Crystal; System; Method; Result
gaseous Ir(acac)(CO); name: (acetylacetonato)(carbonyl)iridium; ωB97M-V//ωB97X-D3(BJ); "Ir 5d share of the orbital emptied by vertical ionization 76 %; Ir 6s share of the orbital emptied by vertical ionization 21 %; root-mean-square radius of the orbital emptied by vertical ionization 1.3 Å"
gaseous Ir(CO)(PH3); name: carbonyl(phosphine)iridium; ωB97M-V//ωB97X-D3(BJ); "Ir 5d share of the orbital emptied by vertical ionization 52 %; Ir 6s share of the orbital emptied by vertical ionization 43 %; root-mean-square radius of the orbital emptied by vertical ionization 1.5 Å"
gaseous IrCp(PMe3); name: (cyclopentadienyl)(trimethylphosphine)iridium; ωB97M-V//ωB97X-D3(BJ); "Ir 5d share of the orbital emptied by vertical ionization 36 %; C 2p share of the orbital emptied by vertical ionization 29 %; Ir 6s share of the orbital emptied by vertical ionization 25 %; share of the orbital emptied by vertical ionization that lies outside the free atoms' occupied shells 6 %; root-mean-square radius of the orbital emptied by vertical ionization 1.9 Å"
gaseous IrI; name: iridium monoiodide; ωB97M-V//ωB97X-D3(BJ); "Ir 5d share of the orbital emptied by vertical ionization 83 %; I 5p share of the orbital emptied by vertical ionization 16 %; root-mean-square radius of the orbital emptied by vertical ionization 1.5 Å"
gaseous IrHCl; name: chlorohydridoiridium; ωB97M-V//ωB97X-D3(BJ); "Ir 5d share of the orbital emptied by vertical ionization 78 %; Cl 3p share of the orbital emptied by vertical ionization 21 %; root-mean-square radius of the orbital emptied by vertical ionization 1.4 Å"
gaseous Ir(acac); name: (acetylacetonato)iridium; ωB97M-V//ωB97X-D3(BJ); "Ir 5d share of the orbital emptied by vertical ionization 74 %; Ir 6s share of the orbital emptied by vertical ionization 22 %; root-mean-square radius of the orbital emptied by vertical ionization 1.3 Å"
gaseous IrH2; name: iridium dihydride; ωB97M-V//ωB97X-D3(BJ); "Ir 5d share of the orbital emptied by vertical ionization 100 %; root-mean-square radius of the orbital emptied by vertical ionization 1.1 Å"